Computed values

We ran r2SCAN on the recoil ejection of WCl from the surface of surface obtained by adding 4.7 Cl atoms per nm² to bare W(110) (kick along the outward normal to the group WCl as a whole with ligands that it shared with its neighbours, which has 10 W-W, 1 W-Cl and 2 Cl-W bonds to the surface and whose W lies 1.83 Å below the highest atom, 0.85 nm² cell at 0 K) and found that its mean Bader charge of the Cl bonded to it (before the kick) is -0.59 e and its mean Bader charge of the W bonded to it (before the kick) is 0.11 e.